Calculated properties

Si(100) (2×1) reconstructed surface with every dimer atom capped by one Cl, reaction HfCl4 → HfCl4 (which only trades Cl with the surface, and is left with no bond to it), 1.18 nm² surface unit cell
functional: r2SCAN+rVV10
remark: this method missed its lab check on barriers
ΔE‡ (from the adsorbed state): 0.84 eV
apparent activation energy relative to the separated reactants: 0.51 eV

6-layer stack of H-MoTe2 in AbA BcB CaC AbA BcB CaC stacking, stacking listed bottom to top, anions in uppercase
functional: rev-vdW-DF2
remark: not checked against measurements
interlayer distance between the facing atomic planes of layers 1 and 2 from the bottom: 3.440 angstrom
interlayer distance between the facing atomic planes of layers 2 and 3 from the bottom: 3.443 angstrom
interlayer distance between the facing atomic planes of layers 3 and 4 from the bottom: 3.444 angstrom
interlayer distance between the facing atomic planes of layers 4 and 5 from the bottom: 3.443 angstrom
interlayer distance between the facing atomic planes of layers 5 and 6 from the bottom: 3.441 angstrom